First-principles data

InGaZnO<sub>4</sub> in the amorphous state, O atom (bonded to 2 In and 1 Ga; 3.28 Å from the defect) at interstitial H (charge -1; as a hydroxyl; nearest metals Zn at 2.3 Å, Ga at 2.3 Å, In at 2.6 Å, Ga at 2.7 Å and Ga at 3.2 Å) by DFT (r2SCAN) (remark: such values missed their lab check; a learned potential made the glass; it may ionize in a larger cell; metals trap two of the electrons, and in HSE06 such forms are almost never as stable as charge +1; includes a lasting rearrangement of the glass) => C_Q (e²qQ/h) of ¹⁷O 6.07 MHz, quadrupole asymmetry parameter η 0.51
amorphous In-Zn oxide (In:Zn = 1:1), O atom (bonded to 3 In and 1 Zn at 2.03 to 2.23 Å), defect-free, quenched sample 3 by DFT (r2SCAN) (remark: such values missed their lab check; a learned potential made the glass) => C_Q (e²qQ/h) of ¹⁷O -2.97 MHz, quadrupole asymmetry parameter η 0.69
a-InGaZnO (In:Ga:Zn = 1:1:4), O atom (bonded to 1 In, 1 Ga and 2 Zn; 3.03 Å from the defect) at an O vacancy (charge +2; the missing O was bonded to 1 Ga and 3 Zn; nearest metals Zn at 2.2 Å, Zn at 2.4 Å, Ga at 2.4 Å, Zn at 2.6 Å and Ga at 3.1 Å) by DFT (r2SCAN) (remark: such values missed their lab check; a learned potential made the glass) => C_Q (e²qQ/h) of ¹⁷O -1.16 MHz, quadrupole asymmetry parameter η 0.32
a-InGaZnO (In:Ga:Zn = 2:3:1), O atom (bonded to 2 In and 2 Zn; 3.82 Å from the defect) at an O vacancy holding one H (charge +1; as H on metal; the missing O was bonded to 2 In, 1 Ga and 1 Zn; nearest metals Ga at 1.8 Å, In at 2.1 Å, Zn at 2.5 Å, In at 2.5 Å and In at 3.6 Å) by DFT (r2SCAN) (remark: such values missed their lab check; a learned potential made the glass) => C_Q (e²qQ/h) of ¹⁷O -1.49 MHz, quadrupole asymmetry parameter η 0.28
a-GaZnO (Ga:Zn = 2:1), O atom (neighbours Ga at 1.85 Å (which has 4 O), Zn at 1.94 Å (4 O), Zn at 2.09 Å (4 O), Zn at 2.14 Å (2 O); 2.93 Å from the defect) at an O vacancy (charge 0; the missing O was bonded to 1 Ga and 2 Zn; nearest metals Zn at 1.3 Å, Ga at 1.8 Å, Zn at 2.8 Å, Ga at 3.0 Å and Zn at 3.1 Å) by DFT (r2SCAN) (remark: such values missed their lab check; a learned potential made the glass; includes a lasting rearrangement of the glass) => C_Q (e²qQ/h) of ¹⁷O -4.73 MHz, quadrupole asymmetry parameter η 0.06
a-GaZnO (Ga:Zn = 1:2), O atom (neighbours Ga at 1.86 Å (which has 4 O), Zn at 2.02 Å (4 O), Zn at 2.12 Å (4 O), Ga at 2.17 Å (4 O); 2.31 Å from the defect) at interstitial H (charge -1; as H on metal; nearest metals Ga at 1.6 Å, Zn at 1.8 Å, Zn at 2.8 Å, Ga at 2.9 Å and Ga at 2.9 Å) by DFT (r2SCAN) (remark: such values missed their lab check; a learned potential made the glass; usually not the lowest form at this charge) => C_Q (e²qQ/h) of ¹⁷O 1.36 MHz, quadrupole asymmetry parameter η 0.16
a-InGaZnO (In:Ga:Zn = 1:1:2), O atom (bonded to 1 In, 1 Ga and 2 Zn; 3.52 Å from the defect) at an O vacancy (charge 0; the missing O was bonded to 2 In and 2 Zn; nearest metals Zn at 1.7 Å, In at 1.7 Å, In at 2.3 Å, Zn at 3.0 Å and Ga at 3.5 Å) by DFT (r2SCAN) (remark: such values missed their lab check; a learned potential made the glass; the structure isn't a minimum in HSE06; the sign means little, as η is near 1) => C_Q (e²qQ/h) of ¹⁷O -3.57 MHz, quadrupole asymmetry parameter η 0.90
a-InGaZnO (In:Ga:Zn = 2:1:2), O atom (bonded to 2 Ga and 1 Zn; 2.86 Å from the defect) at an O vacancy holding one H (charge -1; as H on metal; the missing O was bonded to 1 In, 1 Ga and 2 Zn; nearest metals Ga at 1.5 Å, In at 1.9 Å, Zn at 2.2 Å, In at 3.0 Å and In at 3.6 Å) by LAK on r2SCAN geometries (remark: such values missed their lab check; a learned potential made the glass; metals trap two of the electrons, and in HSE06 such forms are almost never as stable as charge +1) => C_Q (e²qQ/h) of ¹⁷O 4.95 MHz